According to DFT (r2SCAN), polar orthorhombic (Pca21) HfO2 with La on 6.25% of the cation sites, Sc on 6.25% of the cation sites and compensating vacancies on 3.12% of the O sites (stress-free, one quasi-random Hf28La2Sc2O62 cell, single domain, axis 1 the long one and 3 along the polarization as counted from fluorite) (remark: not checked against measurements) has an elastic tensor component C<sub>44</sub> of 85 GPa, an elastic tensor component C<sub>55</sub> of 72 GPa and an elastic tensor component C<sub>66</sub> of 107 GPa.
According to r²SCAN molecular dynamics, the C knock-on in SiC (space group F-43m) (primary knock-on atom with 4 bonds to Si, initial kinetic energy 27.1 eV, directed along [0.75 0.4 1], 54° from head-on with a bonded neighbor, aimed 1.0 Å wide of the C atom 2.9 Å ahead, one 184-atom simulation at 0 K) has a potential energy relative to the perfect crystal at 270.61 fs of 16.88 eV.